| Crystal | System | Theory | Remark | q for all E$_F$ within the Si band gap [e] |
|---|---|---|---|---|
| regular Si-Si bond with added H and OH near the interface of nitrided SiO2 on Si(001) | 1.2 Å deep in Si, measured from interface 1 | HISS | one site in one model; shallow levels aren't counted; a lower structure may be missing | 0.00 |
| N dangling bond (backed by two Si) with O in place of the N near the interface of Si4O5N2 on Si(001) | d$_{int}$ = 3.7 Å (in a-Si$_4$O$_5$N$_2$, from interface #2) | r²SCAN | one site in one model; shallow levels aren't counted | 0.00 |
| interstitial hydrogen near the interfaces of a HfO$_2$/SiO$_2$ bilayer dielectric on Si(110) | 2.3 Å into the amorphous HfO2 from interface 3, the second interface of SiO2 with HfO2, bonded to 1 O at charge +1, bonded to 3 Hf at charge -1 | HSE06 | one site in one model; shallow levels aren't counted; its depth differs with its charge | 1 |
| Si_3≡Si• + H near the HfO$_2$/Si(001) interface | in the silicon layer, 0.7 Å away from interface 2 with HfO$_2$, bottom (001) face | HISS | one site in one model; shallow levels aren't counted; a lower structure may be missing | 0.00 |